Simulation summary

a free-standing (201) film of 12 cation layers cut from antipolar orthorhombic (Pbca) ZrO2, indexed on a 10.1 × 5.3 × 5.1 Å cell, bare | r2SCAN+rVV10 (remark: not checked against measurements) | mean bond length of O bound to 2 cations (at the surface) 2.06 Å | mean Bader charge of O bound to 2 cations (at the surface) -1.33 e | mean bond length of O bound to 3 cations (at the surface) 2.14 Å | mean Bader charge of O bound to 3 cations (at the surface) -1.31 e